Simulation summary

With r2SCAN, we obtain for CuPtAl2 (Cmmm) a heat of formation of -0.65 eV/atom.
Calculations on TiOs2Sn (Fm-3m) with RPA@r²SCAN yield a heat of formation of -0.31 eV/atom.
With HSE06, we obtain for NbPd2Cu (P4/mmm) a heat of formation of -0.10 eV/atom.
With r2SCAN, we obtain for MoFe5 (C2/m, #12) (remark: doubtful) a heat of formation of 0.08 eV/atom.
With SevenNet-0 (machine-learned potential), we obtain for InGa2AlSb4 (R3m, #160) a heat of formation of -0.14 eV/atom.
Calculations on MgScCuPt (P4mm, #99) with RPA@r²SCAN yield a heat of formation of -0.63 eV/atom.
Calculations on MgGe2S2Se (Immm) with LAK yield a heat of formation of -0.51 eV/atom.
Calculations on RbN3 (P4/mmm, #123) with RPA@r²SCAN yield a heat of formation of 0.00 eV/atom. Experimentally, RbN3 (I4/mcm) has a formation enthalpy of -0.42 kJ/mol (298 K).
Calculations on MgSc2SiN4 (I-42m, #121) with PBEsol yield a heat of formation of -1.40 eV/atom.
Calculations on CrAl2 (P6/mmm, #191) with SCAN yield a heat of formation of 0.03 eV/atom.
Calculations on Ta3TiCN3 (P4mm) with r²SCAN+SOC (remark: doubtful: it includes the strain energy of another functional's geometry) yield a heat of formation of -1.15 eV/atom.
With PBEsol, we obtain for Au2Cu3 (I4/mmm) a heat of formation of -0.03 eV/atom.
Calculations on MgSc2Se (R-3m, #166) with MACE-MPA-0 (machine-learned potential) yield a heat of formation of -0.75 eV/atom.
Calculations on CoFe8 (I4/mmm) with PET-OMat-S (machine-learned potential) yield a heat of formation of 0.09 eV/atom.
Calculations on NaSbS2 (C2/c, #15) with r2SCAN yield a heat of formation of -0.82 eV/atom.
With PBEsol, we obtain for KLiRbIrH6 (F-43m, #216) a heat of formation of -0.30 eV/atom.
Calculations on CdRhF6 (R-3, #148) with HSE06 yield a heat of formation of -1.93 eV/atom.
Calculations on Lu3Zr (Pm-3m, #221) with rSCAN (remark: doubtful: it includes the strain energy of another functional's geometry) yield a heat of formation of 0.09 eV/atom.
Calculations on ScAl3GeO8 (Cm, #8) with r2SCAN yield a heat of formation of -3.03 eV/atom.
With LDA, we obtain for NaIBr2 (R-3m, #166) a heat of formation of -1.12 eV/atom.
With WC, we obtain for B2NAs (Pmn21, #31) (remark: doubtful: it includes the strain energy of another functional's geometry) a heat of formation of 0.00 eV/atom.
With PET-OMat-S+D3(BJ) (machine-learned potential), we obtain for KLi2P (R3m) a heat of formation of -0.57 eV/atom.
With r2SCAN, we obtain for YOs2GeAs (I4mm, #107) a heat of formation of -0.49 eV/atom.
With rVV10, we obtain for HfZrPtS6 (P3m1, #156) a heat of formation of -1.29 eV/atom.